transition-state theory on optB88-vdW//r²SCAN+rVV10 predicts that tetrakis(dimethylamido)hafnium adsorbed on a full inhibitor layer of aniline (bound by aniline → C6H6N* + ½ H2; 3.7 per nm²) on bare Cu(110) (1.08 nm² cell) (remark: not checked against measurements; with estimated vibrations) has an Arrhenius desorption activation energy of the intact molecule at 250 °C of 0.90 eV, a log10 of the molecular desorption rate constant in s⁻¹ at 150 °C of 8.3, a log10 of the molecular desorption rate constant in s⁻¹ at 250 °C of 10.4 and a log10 of the molecular desorption rate constant in s⁻¹ at 350 °C of 11.8.
transition-state theory on r²SCAN+rVV10 gives the reaction O-H* + Mo(NtBu)2(NMe2)2 → O-Mo(NtBu)2(NMe2)* + HNMe2 (Mo(NtBu)2(NMe2)2 = bis(tert-butylimido)bis(dimethylamido)molybdenum) on amorphous HfO2 with 6.7 OH per nm² (2.39 nm² cell, gas at 10 Pa) (remark: not checked against measurements; one patch of a glass that a learned potential made) an Arrhenius desorption energy E_des of the gaseous product, T = 250 °C of 0.83 eV, a log10 of the pre-exponential factor for product desorption in s⁻¹ at 250 °C of 20.0 and a log10 k_des (k_des in s⁻¹) for the gaseous product at 250 °C of 12.0.
transition-state theory on r²SCAN+rVV10 predicts that the reaction Ru(tmm)(CO)3 → Ru(tmm)(CO)2* + CO (Ru(tmm)(CO)3 = tricarbonyl(trimethylenemethane)ruthenium) at a full inhibitor layer of butanethiol (bound by BuSH + NH2* → C4H9S* + NH3; 3.4 per nm²) on (2×1)-reconstructed Si(100) with each dimer capped by one NH2 and one H (NH2 groups all on the same side of the row) (1.18 nm² cell, gas at 10 Pa) (remark: not checked against measurements; a higher saddle may lie on the way; with estimated vibrations) has a log10 of the first-order pre-exponential factor for reaction of the adsorbed species in s⁻¹ at 250 °C of 13.7 and a log10[k(250 °C)/s⁻¹] for the adsorbed precursor state reacting of -10.0.
transition-state theory on optB88-vdW//r²SCAN+rVV10 predicts that tricarbonyl(trimethylenemethane)ruthenium adsorbed on a full inhibitor layer of octylphosphonic acid (bound by OctPO3H2 + OH* → PC8H18O3* + H2O; 4.1 per nm²), less one molecule per cell, on a-SiO2 with an OH site density of 4.1 sites/nm² (1.45 nm² cell, gas at 10 Pa) (remark: not checked against measurements; one patch of a glass that a learned potential made; the reference layer relaxed to a lower form; the slab has a lower form; with estimated vibrations) has a lg θeq for molecular adsorption at 250 °C, with no reactions considered of -7.1.
rev-vdW-DF2//r²SCAN+rVV10 gives the reaction C3H7O* + H2 → iPrOH + H* at a full inhibitor layer of isopropanol (bound by iPrOH → C3H7O* + ½ H2; 4.0 per nm²) on bare W(110) (1.48 nm² cell) (remark: r2SCAN+rVV10 missed its lab check on layers' densities and losses) a reaction energy before product desorption, relative to the separated reactants of 0.25 eV, a reaction energy to the fully separated products, referenced to the separated reactants of 0.68 eV and a desorption energy of the gaseous by-product of 0.43 eV.
r²SCAN+rVV10 predicts that the reaction Hf(NMe2)4 → C8H23HfN4* + H* (by C-H scission; Hf(NMe2)4 = tetrakis(dimethylamido)hafnium) at a full inhibitor layer of butyl(dimethylamino)dimethylsilane (bound by SiMe2(nBu)(NMe2) → SiC8H20N* + ½ H2; 1.9 per nm²), less one molecule per cell, on Ru (0001), bare (1.57 nm² cell) (remark: not checked against measurements; no path to this product was searched; the inhibitors move aside, over an unknown barrier) has a reaction energy before product desorption, relative to the separated reactants of -2.88 eV.
transition-state theory on r²SCAN+rVV10 predicts that the reaction C4H10N* → C4H9* + HN* at a full inhibitor layer of butylamine (bound by BuNH2 → C4H10N* + ½ H2; 5.9 per nm²) on bare Mo(110) (1.54 nm² cell) (remark: this method missed its lab check on layers' densities and losses; the products may lie far above their lowest places; the top and products are at different molecules of the layer; with estimated vibrations) has a log10(k_rev/s⁻¹) at 250 °C of -5.8.
r²SCAN+rVV10 predicts that the reaction MoCl5 → MoCl4* + Cl* at a full inhibitor layer of iodoethane (bound by EtI → C2H5* + I*; 1.7 per nm²), less one molecule per cell, on bare TiN(100) (1.78 nm² cell) (remark: an unconfirmed saddle; its electronic state is in doubt; the inhibitors move aside, over an unknown barrier) has an atoms-in-molecules (AIM) charge of the reacting Ti atom at the transition state of 1.94 e, an atoms-in-molecules (AIM) charge of the reacting Mo atom at the transition state of 1.39 e and an atoms-in-molecules (AIM) charge of the reacting Cl atom at the transition state of -0.65 e.
optB88-vdW//r²SCAN+rVV10 gives the reaction Ru(cymene)(chd·H)* + H2 → Ru(chd·H)(H2)* + cymene on β-Si3N4(0001) with 6.0 OH and 6.0 NH per nm², carrying the product of O-H* + Ru(cymene)(chd) → O-Ru(cymene)(chd·H)* (1.50 nm² cell) (remark: not checked against measurements; the slab has a lower form) a reaction energy to the fully separated products, referenced to the separated reactants of 1.25 eV.
transition-state theory on r²SCAN+rVV10 predicts that the reaction O-H* + MoCl5 → O-MoCl4* + HCl at a full inhibitor layer of acetic acid (bound by AcOH + OH* → C2H3O2* + H2O; 3.4 per nm²) on amorphous WO3 surface bearing 4.1 OH groups per square nanometer, a model of the native oxide on W metal (1.46 nm² cell, gas at 10 Pa) (remark: not checked against measurements; an unconfirmed saddle; may be too low, as electrons probably enter the slab's coarsely sampled conduction band; one patch of a glass that a learned potential made; with estimated vibrations) has an Arrhenius activation energy Ea with the adsorbed state as initial state, T = 400 °C of 1.74 eV, a log10 of the first-order pre-exponential factor for reaction of the adsorbed species in s⁻¹ at 400 °C of 14.1, a log10[k(400 °C)/s⁻¹] for the adsorbed precursor state reacting of 1.1 and a lg of the reactive collision probability at the surface at 400 °C of -9.6.
r²SCAN+rVV10 predicts that H2 adsorbed on hydroxylated monoclinic ZrO2(-111), with 4.5 bridging OH per nm², carrying the product of Ru(chd)(CO)3 → Ru(chd)(CO)2* + CO (1.33 nm² cell) has a shortest H–Zr distance between the molecule and the surface (H in the molecule, Zr in the surface) of 3.35 Å and a net Bader charge of the adsorbed molecule of 0.00 e.
transition-state theory on r²SCAN+rVV10 gives the reaction butanal → C4H7O* + H* (by C-H scission, on the surface's metal atoms) on bare cubic TaN(100), distorted (1.54 nm² cell, gas at 10 Pa) (remark: this method missed its lab check on sticking probabilities; a lower path may exist; a structure isn't fully relaxed; the ideal slab's distortion is peculiar to this cell; with estimated vibrations) a log10(k_rev/s⁻¹) at 250 °C of 7.3 and a lg of the reactive collision probability at the surface at 250 °C of 0.0.
rev-vdW-DF2//r²SCAN+rVV10 gives the reaction Ru(EtCp)(NC4H4) → C11H12NRu* + H* (by C-H scission; Ru(EtCp)(NC4H4) = (ethylcyclopentadienyl)(pyrrolyl)ruthenium) on bare Pt(111) (1.07 nm² cell) (remark: not checked against measurements; its electronic state is in doubt) a reaction energy from the separated reactants to the adsorbed products, with the surface annealed of -2.42 eV.